DFT results

KFe2(PO4)2 in P21/c, #14 | r2SCAN+U | average partial charge on potassium by Bader partitioning: 0.89 e | average partial charge on iron by Bader partitioning: 1.78 e | average partial charge on phosphorus by Bader partitioning: 3.88 e | average partial charge on oxygen by Bader partitioning: -1.52 e
Na4RaSb2 in R-3m, #166 | r2SCAN+rVV10 | formation energy from the elements: -0.74 eV per atom
K3Na(SeO3)2 in P-3m1, #164 | r²SCAN | bulk elastic modulus: 33 GPa
Sr2La2MgTi3O12 in P21/c, #14 | r²SCAN | density of states effective mass for electrons: 1.2 m₀ | CB effective density of states at room temperature: 3.4e+19 per cm³ | CB1–CB2 separation: 0.22 eV | hole eff. mass: 2.8 m₀ | valence-band density-of-states effective mass: 5.0 m₀ | effective valence band density of states (300 K): 2.8e+20 per cm³
BaAg5 in P6/mmm | r²SCAN | σ_abs/V for a small spherical nanoparticle in water at λ = 400–700 nm: 52 μm²/μm³ | σ_abs/V for a small spherical nanoparticle in water at λ = 700–1350 nm: 4.3 μm²/μm³
IrAl6 in Cmcm, #63 | r²SCAN | average volume per atom: 15.6 Å³ per atom
Mn6GaGe in P-6m2, #187 | r²SCAN | EFG Vzz (Ga): -0.63 ×10²¹ V/m² | asymmetry parameter η of the Ga EFG tensor: 0.16 | magnitude of e²qQ/h at the Ga site: 2.61 MHz | frequency of the uppermost Ga NQR line: 1.31 MHz | EFG Vzz (Ge): 1.47 ×10²¹ V/m² | asymmetry parameter η of the Ge EFG tensor: 0.38
SrRuRhGe2 in I-4m2, #119 | r²SCAN | average Bader volume of Sr: 18.0 Å³ | average Bader volume of Ru: 19.9 Å³ | average Bader volume of Rh: 20.0 Å³ | average Bader volume of Ge: 18.9 Å³
Gd3(BO3)S3 in P-1 | r²SCAN | average Bader volume of Gd: 15.6 Å³ | average Bader volume of B: 1.5 Å³ | average Bader volume of O: 13.8 Å³ | average Bader volume of S: 26.6 Å³
Ce3NiSiS7 in P63, #173 | r²SCAN | net spin moment: 0.17 Bohr magnetons per atom
CsAu3Te2 in P-3m1 | r2SCAN+rVV10 | formation energy from the elements: -0.38 eV per atom
PaTiO4 in P2/c | r²SCAN | minimum titanium–oxygen bond distance d_min: 1.94 Å | minimum protactinium–oxygen bond distance d_min: 2.24 Å